{"compound": "H_i in amorphous InGaZnO4", "system": "S4 (168-atom structural model)", "method": "HISS + transition-state theory with r2SCAN prefactors", "remark": "a learned potential made the glass; the activation energy is too high, to judge by measurements", "log10 of the defect diffusivity in cm²/s, charge +1, 100 °C": -22.3, "log10 of the defect diffusivity in cm²/s, charge +1, 200 °C": -17.7, "log10 of the defect diffusivity in cm²/s, charge +1, 300 °C": -14.7, "log10 of the defect diffusivity in cm²/s, charge +1, 400 °C": -12.5}